DFT-r2SCAN run on Ca5Au2Sn in Fmmm, Pt substituting for Au, 1 in 8 finished: electronic density of states near the Fermi level (within about 0.4 eV) = 0.580 states/eV per atom
DFT-PBEsol run on Ca2VIr3 in P63/mmc, (10-10) surface, 9.5 Å film finished: surface energy σ = 1.66 J/m²
DFT-r2SCAN run on O2 Rb1 Sc1, (110)-oriented film, about 10 Å thick (on the ordered crystal's own axes) finished: ionization energy = 4.47 eV
DFT-PBEsol run on ordered Mg0.5Zn0.25Cd0.25S in Cm, No. 8 finished: hole effective mass (harmonic mean over directions) = 0.569 m₀, MgCdS2–MgZnS2 mixing energy (Cm endmembers as reference) = 1.668 meV per atom
DFT (LDA) run on Cd1 Pb5 Se3 Te3 in Pmm2, No. 25, substitutional aluminum impurity at the lead site (AlPb) (site 3 of 5), 1 in 10 finished: calculated largest eigenvalue gap in the neighborhood of the Fermi level = 0.257 eV, calculated E_LUMO − E_HOMO = 0.000 eV
DFT-HSE06 run on stannite copper cadmium tin sulfide in I-42m, No. 121, substitutional manganese impurity at the copper site (MnCu), 1 in 8 (remark: doubtful: the moment doesn't fit the electron count, so bands are partly filled on this k-mesh) finished: calculated largest eigenvalue gap in the neighborhood of the Fermi level = 0.873 eV, calculated E_LUMO − E_HOMO = 0.000 eV, M_tot per cell = 4.75 μB, maximum site-projected spin moment = 4.430 μB; vs observed: undoped Cu2CdSnS4 (tetragonal, I-42m): band gap 1.39 eV
r²SCAN+SOC run on Ba1 Ge4 Rh6 in P-6m2, No. 187, neutral germanium self-interstitial (Ge_{i}), 33-atom cell, from the pure elements (remark: doubtful: it includes the strain energy of another functional's geometry) finished: formation enthalpy = 3.32 eV
vdW-DF3-opt2 run on Mo1 Nb8 V2 in C2/m, No. 12 finished: electronic density of states near the Fermi level (within about 0.4 eV) = 1.312 states/eV per atom
DFT-HSE06 run on ordered In0.25Ga0.75P0.75Sb0.25 in Pmm2, No. 25, neutral indium monovacancy (VIn), 32-atom cell, from the pure elements (remark: doubtful: it includes the strain energy of another functional's geometry) finished: formation enthalpy = 1.91 eV
SevenNet-0 (machine-learned potential) run on Ta6Nb5 in C2/m, (100) surface, 11.7 Å film finished: surface energy σ = 2.64 J/m²
DFT-r2SCAN run on Fe1 Pd1 Si2 Y1(100) in I-4m2, No. 119, 11.8 Å film (remark: doubtful: it includes the strain energy of another functional's geometry) finished: surface energy σ = 1.78 J/m²
DFT-r2SCAN run on In1 Ir1 Y2 in P4/mmm, No. 123, substitutional mercury impurity at the indium site (HgIn), 1 in 8 finished: substitutional energy = 0.12 eV
DFT-PBEsol run on iron(II) fluoride (FeF2) in Pbcn, No. 60, (010) face, 11.5 Å film (remark: not the ground state) finished: work function φ = 4.86 eV
r²SCAN+SOC run on MgYAl in P63/mmc, (10-10) surface, 13.1 Å film (remark: doubtful: it includes the strain energy of another functional's geometry) finished: surface energy σ = 1.49 J/m²
DFT-PBEsol run on A15 V3Sn in Pm-3n, Re substituting for V, 1 in 24 finished: electronic density of states near the Fermi level (within about 0.4 eV) = 1.264 states/eV per atom
DFT-HSE06 run on Hf7Nb13MoW7C21 in R3 finished: electronic density of states near the Fermi level (within about 0.4 eV) = 0.219 states/eV per atom
DFT-PBEsol run on Ba1 Ni2 P3 in P21/c, No. 14 finished: electronic density of states near the Fermi level (within about 0.4 eV) = 0.314 states/eV per atom
HSEsol run on Au1 Ni2 Sn4(11-20) in R-3m, No. 166, 8.4 Å film finished: work function φ = 4.68 eV
PBEsol+DMFT run on Ba1 Fe1 O8 S2 in P-3, No. 147, neutral oxygen monovacancy (VO) (3-fold site), 36-atom cell finished: largest lasting magnetic moment of any d shell in the paramagnetic regime = 3.865 μB, largest instantaneous d-shell moment m_inst = 3.883 μB
DFT-r2SCAN run on Mo3 N6 Ti1 Zr2 in P312, No. 149, neutral nitrogen monovacancy (VN), 36-atom cell, from the pure elements (remark: doubtful: the cells may differ in a second way, such as a distortion that only some of them made, so their differences needn't come from the stated change) finished: formation enthalpy = 3.09 eV
r²SCAN+D3(BJ)-ATM+SOC run on Ti3Ta in Imm2, (100) surface, 5.6 Å film finished: work function φ = 3.37 eV
DFT-PBEsol run on As1 Ca1 H1 Zn1 in R-3m, No. 166 finished: average electron effective mass = 0.46 m₀
optPBE-vdW run on Ta3RhCo8 in P2/m, Sc substituting for Ta (next to 12 Co), 1 in 6 (remark: doubtful: it includes the strain energy of another functional's geometry) finished: substitutional energy = 0.51 eV
PET-OMat-S (machine-learned potential) run on ordered RhNiAs0.5P0.5 in P4mm, No. 99 finished: bulk modulus K = 207 GPa